Calculated properties

When the gas-phase oxidative addition Pt(CH3)2(cod) + Si2H6 → Pt(SiH3)2(CH3)2(cod) (cod: 1,5-cyclooctadiene) is calculated with ωB97M-V//ωB97X-D3(BJ) (remark: this method missed its lab check on activation energies), the activation enthalpy at 298 K (from separated reactants, singlet path) is 67.7 kJ/mol.
When the gas-phase reaction Hacac → CH3CCC(CH3)O + H2O (Hacac: acetylacetone (enol)) is calculated with CCSD(T)//PBE0-D3(BJ) (remark: the same calculation in ωB97M-V missed its lab check on main-group barriers), the activation enthalpy at 298 K (one step) is 367.5 kJ/mol.
When the gas-phase protolysis MoO2Br2 + HN(CH3)2 → MoO2(N(CH3)2)Br + HBr is calculated with r2SCAN-D4//ωB97X-D3(BJ) (remark: the same calculation in ωB97M-V missed its lab check on activation energies), the activation enthalpy at 298 K (from separated reactants, singlet path) is 21.7 kJ/mol.
When the gas-phase reaction Al(OEt)3 + H2S → Al(OEt)2(SH) + EtOH is calculated with ωB97M-V//PBE0-D3(BJ) (remark: not checked against measurements; the saddle lies below the separated products; the reactants first form a complex; the barrier from the reactants' complex may be much higher), the activation enthalpy at 298 K (one step, from separated reactants) is -20.9 kJ/mol, the Gibbs energy of activation at 298 K and 1 bar (one step, from separated reactants) is 26 kJ/mol, the Gibbs energy of activation at 500 K and 1 bar (one step, from separated reactants) is 58 kJ/mol and the Gibbs energy of activation at 700 K and 1 bar (one step, from separated reactants) is 90 kJ/mol.
We ran r2SCAN-D4//ωB97X-D3(BJ) on the gas-phase reaction Mo(CO)5 + SiH3OH → MoH(OSiH3)(CO)5 (second reactant: a molecular model of a lone silanol, in its smallest model; surface modeled: silica) (remark: not checked against measurements) and found that its activation enthalpy at 298 K (from separated reactants, singlet path) is 74.5 kJ/mol.
When the gas-phase reaction Ti(CH3)2Cp2 → TiCp2 + C2H6 is calculated with ωB97M-V//PBE0-D3(BJ) (remark: this method missed its lab check on main-group barriers; the products need a change of spin), the activation enthalpy at 298 K (one step) is 157.2 kJ/mol.
When the gas-phase reaction HfI4 + Si(NH2)4 → Hf(NHSi(NH2)3)I3 + HI (second reactant: a molecular model of an amino group; surface modeled: silicon nitride) is calculated with PBE0-D3(BJ)//ωB97X-D3(BJ) (remark: not checked against measurements; another of the model's groups binds in the highest saddle, which may lie too low), the activation enthalpy at 298 K (from separated reactants, singlet path) is -18.3 kJ/mol.
We ran PW6B95-D3(BJ)//ωB97X-D3(BJ) on the gas-phase oxidative addition Ir(MeCp) + NH3 → IrH(MeCp)(NH2) (remark: the same calculation in ωB97M-V missed its lab check on activation energies; strong spin-orbit coupling is left out) and found that its activation enthalpy at 298 K (from separated reactants, triplet path) is -68.8 kJ/mol.
When the insertion SiH2Cl2(g) + SiCl2(g) → SiHCl2SiHCl2(g) is calculated with CCSD(T)//ωB97X-D3(BJ) (remark: the same calculation in ωB97M-V missed its lab check on activation energies), the activation enthalpy at 298 K (from separated reactants, singlet path) is 73.6 kJ/mol.
We ran PBE0-D3(BJ) on the gas-phase reaction Zr(NEt2)4 → Zr(NHEt)(NEt2)3 + C2H4 (remark: not checked against measurements) and found that its activation enthalpy at 298 K (one step) is 254.0 kJ/mol and its activation entropy at 298 K and 1 bar (one step) is -16 J/(mol K).
We ran PBE0-D3(BJ)//ωB97X-D3(BJ) on the gas-phase oxidative addition Ir(Me-amd)(CO)2 + H2 → IrH2(Me-amd)(CO)2 (Me-amd: N,N'-dimethylacetamidinate) (remark: the same calculation in ωB97M-V missed its lab check on activation energies) and found that its activation enthalpy at 298 K (from separated reactants, singlet path) is 70.0 kJ/mol.
When the gas-phase oxidative addition Ir(C2H4)(acac) + NH3 → IrH(C2H4)(acac)(NH2) (acac: acetylacetonate) is calculated with PW6B95-D3(BJ)//ωB97X-D3(BJ) (remark: the same calculation in ωB97M-V missed its lab check on activation energies), the activation enthalpy at 298 K (from separated reactants, singlet path) is -52.1 kJ/mol.
When the homogeneous gas-phase protolytic reaction between NbF5 and H2O2 producing Nb(OOH)F4 and HF is calculated with PBE0-D3(BJ)//ωB97X-D3(BJ) (remark: the same calculation in ωB97M-V missed its lab check on activation energies), the activation enthalpy at 298 K (from separated reactants, singlet path) is 19.2 kJ/mol.
We ran r2SCAN-D4//ωB97X-D3(BJ) on gas-phase ligand exchange between MoO2F2 and Si2H6 to form MoH(O)2F and SiH3SiH2F (remark: not checked against measurements) and found that its activation enthalpy at 298 K (from separated reactants, singlet path) is 68.5 kJ/mol.
We ran ωB97M-V//ωB97X-D3(BJ) on the gas-phase addition CrO2Cl2 + NH3 → CrO(NH2)(OH)Cl2 (remark: not checked against measurements) and found that its activation enthalpy at 298 K (from separated reactants, singlet path) is 143.6 kJ/mol.
When the gas-phase reaction MgCp2 + NH3 → MgCp(NH2) + CpH is calculated with r2SCAN-D4//PBE0-D3(BJ) (remark: not checked against measurements; the saddle lies below the separated products; the barrier from the reactants' complex may be much higher), the activation enthalpy at 298 K (one step, from separated reactants) is 73.3 kJ/mol.
We ran PBE0-D3(BJ)//ωB97X-D3(BJ) on the gas-phase ligand exchange Si(CH3)3(N(CH3)2) + SiH3N(CH3)2 → Si(CH3)2(N(CH3)2)2 + SiH3CH3 (remark: not checked against measurements) and found that its activation enthalpy at 298 K (from separated reactants, singlet path) is 200.7 kJ/mol.
We ran PBE0-D3(BJ) on the gas-phase reaction SiMe3(NEt2) → SiHMe3 + EtN=CHMe (remark: not checked against measurements) and found that its activation enthalpy at 298 K (one step) is 326.8 kJ/mol and its activation entropy at 298 K and 1 bar (one step) is -12 J/(mol K).
We ran CCSD(T)//ωB97X-D3(BJ) on the homogeneous gas-phase protolytic reaction between SiH3N(CH3)2 and N2H4 producing SiH3NHNH2 and HN(CH3)2 (remark: the same calculation in ωB97M-V missed its lab check on activation energies) and found that its activation enthalpy at 298 K (from separated reactants, singlet path) is 94.3 kJ/mol.
We ran CCSD(T)//ωB97X-D3(BJ) on the homogeneous gas-phase protolytic reaction between Ir(CH2CHCH2)(CO)3 and HCl producing IrCl(CO)3 and CH3CHCH2 (remark: the same calculation in ωB97M-V missed its lab check on activation energies; part of the path wasn't followed, so the barrier may be higher; its basis overbinds saddles with such heavy atoms, so the barrier is probably too low) and found that its activation enthalpy at 298 K (from separated reactants, singlet path) is 57.8 kJ/mol.
We ran ωB97M(2)//PBE0-D3(BJ) on the gas-phase reaction Ti(NEt2)4 + H2 → TiH(NEt2)3 + HNEt2 (remark: not checked against measurements) and found that its activation enthalpy at 298 K (one step, from separated reactants) is 114.0 kJ/mol.
We ran r2SCAN-D4//PBE0-D3(BJ) on the gas-phase reaction B(OMe)3 + NH3 → B(NH2)(OMe)2 + MeOH (remark: not checked against measurements; the barrier from the reactants' complex may be much higher) and found that its activation enthalpy at 298 K (one step, from separated reactants) is 93.8 kJ/mol.
We ran r2SCAN-D4//PBE0-D3(BJ) on the gas-phase reaction Ru(EtCp)(dmpd) + H2 → Ru(EtCp)H + Hdmpd (dmpd: 2,4-dimethylpentadienyl) (remark: not checked against measurements; the saddle lies below the separated products; oxidative addition wasn't searched) and found that its activation enthalpy at 298 K (one step, from separated reactants) is 163.8 kJ/mol.
We ran ωB97M(2)//ωB97M-V on the gas-phase reaction NbH5 + NH3 → NbH4(NH2) + H2 (remark: not checked against measurements; the reactants first form a complex; the barrier from the reactants' complex may be much higher) and found that its activation enthalpy at 298 K (one step, from separated reactants) is -50.8 kJ/mol.
We ran ωB97M-V//ωB97X-D3(BJ) on the homogeneous gas-phase protolytic reaction between IrF6 and CH3OH producing Ir(CH3O)F5 and HF (remark: this method missed its lab check on activation energies; strong spin-orbit coupling is left out) and found that its activation enthalpy at 298 K (from separated reactants, quartet path) is 71.1 kJ/mol.
We ran r2SCAN-D4//ωB97X-D3(BJ) on the gas-phase silylation NiCp2 + SiH4 → Ni(SiH3)Cp + CpH (remark: not checked against measurements; the saddle lies below the separated products) and found that its activation enthalpy at 298 K (from separated reactants, triplet path) is 136.4 kJ/mol.
We ran CCSD(T)//ωB97X-D3(BJ) on the gas-phase protolysis MoCl4 + N2H4 → Mo(NH2NH)Cl3 + HCl (remark: the same calculation in ωB97M-V missed its lab check on activation energies; the saddle lies below the separated products; its basis overbinds saddles with such heavy atoms, so the barrier is probably too low) and found that its activation enthalpy at 298 K (from separated reactants, triplet path) is -32.2 kJ/mol.
When the homogeneous gas reaction Al(CH3)2Cl + CH3 → Al(CH3)2 + CH3Cl (abstraction route) is calculated with PBE0-D3(BJ)//ωB97X-D3(BJ) (remark: the same calculation in ωB97M-V missed its lab check on activation energies; the saddle lies below the separated products), the activation enthalpy at 298 K (from separated reactants, doublet path) is 127.6 kJ/mol.
We ran r2SCAN-D4//ωB97X-D3(BJ) on the gas-phase silylation BCl3 + SiHCl3 → BCl2SiCl3 + HCl (remark: not checked against measurements) and found that its activation enthalpy at 298 K (from separated reactants, singlet path) is 169.4 kJ/mol.
When the gas-phase reaction C6H5NH2 + cyclo[OSiH2OSiH2OSiH2OSiH2] → C6H5NHSiH2OSiH2OSiH2OSiH2OH (second reactant: a molecular model of a siloxane ring of four Si; surface modeled: silica) is calculated with ωB97M-V//ωB97X-D3(BJ) (remark: not checked against measurements), the activation enthalpy at 298 K (from separated reactants, singlet path) is 118.5 kJ/mol.
When the gas-phase protolysis SiH2I2 + CH3OH → SiH2IOCH3 + HI is calculated with PBE0-D3(BJ)//ωB97X-D3(BJ) (remark: the same calculation in ωB97M-V missed its lab check on activation energies; a lower saddle may exist), the activation enthalpy at 298 K (from separated reactants, singlet path) is 43.2 kJ/mol.
When the gas-phase reaction Zn(C2H5)I → ZnHI + C2H4 is calculated with PBE0-D3(BJ) (remark: the same calculation in ωB97M-V missed its lab check on main-group barriers), the activation enthalpy at 298 K (one step) is 204.0 kJ/mol and the activation entropy at 298 K and 1 bar (one step) is -9 J/(mol K).